PBEsol run on GePbSi4 (P3m1, No. 156) finished: elastic constant C33 = 131.2 GPa, elastic constant C44 = 32.42 GPa, Poisson's ratio (Hill average) = 0.286, longitudinal speed of sound in a polycrystal = 4.942 km/s, transverse speed of sound in a polycrystal = 2.705 km/s, elastic Debye temperature = 314.9 K
MACE-MPA-0 (machine-learned potential) run on ordered TiPtNiIn0.5Al0.5 (P-4m2, No. 115) finished: lowest optical phonon at the zone centre (negative if imaginary) = 67.09 cm⁻¹
MACE-MPA-0 (machine-learned potential) run on DyO8V2Y (I-4m2, No. 119) finished: bulk modulus = 133 GPa
r²SCAN run on C2N2Nb3Zr (Pmmm, No. 47) finished: density of states within about 0.2 eV of the Fermi level = 0.375 states/eV per atom
LDA run on MnSe2Zn (P-4m2, No. 115) finished: volume = 20.5 Å³/atom
G0W0+BSE run on Hf2La2O7 (C2/m, No. 12), in the unit cell of La2Ti2O7 finished: refractive index at 589 nm with excitons = 2.010
TPSS run on Ca2Cl2FH (P-4m2, No. 115) finished: formation energy = -2.40 eV/atom
HSE06 run on CaMnSn (P4/nmm, No. 129) (remark: not the ground state) finished: density of states within about 0.2 eV of the Fermi level = 0.242 states/eV per atom, spin polarisation near the Fermi level = -38.84 %, largest spin moment on one atom = 4.583 μB